Computed values

| formula | space group | case | functional | remark | formation enthalpy [eV] |
|---|---|---|---|---|---|
| WTiN2 | P-3m1 | neutral N vacancy, 36-atom cell, from the pure elements | GGA-PBEsol | - | 3.57 |
| 2H-tantalum disulphide | P6$_3$/mmc | neutral interstitial N, 24-atom cell, S-rich | GGA-PBEsol | doubtful: it includes the strain energy of another functional's geometry | 0.95 |
| W3MoSe5Te3 | P3m1 | neutral W vacancy (next to 6 Te), 36-atom cell, from the pure elements | MACE-MPA-0 (machine-learned potential) | doubtful: it includes the strain energy of another functional's geometry | 1.12 |
| Cd3Zn3S5Se | P3m1 | neutral Zn vacancy (next to 3 S and 1 Se), 36-atom cell, from the pure elements | PBE+D3 | doubtful: it includes the strain energy of another functional's geometry | 3.87 |
| BiSbSeTe$_2$ | - | neutral Bi monovacancy in a sheet, 35-atom cell, from the pure elements | GGA-PBEsol | doubtful: it includes the strain energy of another functional's geometry | 3.13 |
| cubic dititanium carbide | - | neutral C self-interstitial, 24-atom cell, C-rich | PW91 | doubtful: it includes the strain energy of another functional's geometry | -1.89 |
| rhombohedral HfTiCN | R$\bar{3}$m | neutral C self-interstitial, 32-atom cell, from the pure elements | r²SCAN | doubtful: it includes the strain energy of another functional's geometry | 5.28 |
| galena (lead monosulfide) | Fm$\bar{3}$m | neutral S on the Pb site, 32-atom cell, S-rich | GGA-PBEsol | - | 1.71 |
| 2H-zinc monoselenide | - | neutral Zn self-interstitial, 36-atom cell, Se-rich | GGA-PBE | - | 3.80 |
| Hf2ZrNbO8 | Amm2 | neutral O vacancy (site 2 of 6), 24-atom cell, from the pure elements | MACE-MPA-0 (machine-learned potential) | - | 5.40 |
| 3R-indium(II) selenide | - | neutral Se monovacancy (site 1 of 2), 28-atom cell, Se-rich | LDA | - | 2.24 |
| cubic palladium (Pd) | Fm$\bar{3}$m | neutral interstitial H, 27-atom cell, from the pure elements | SevenNet-0 (machine-learned potential) | - | -0.27 |